DFT results

Formula & Symmetry & Functional & Volume per atom [Å³/atom] \\
\hline
LiNiCr(PO$_4$)$_2$ & No. 31 & r²SCAN+U & 10.0 \\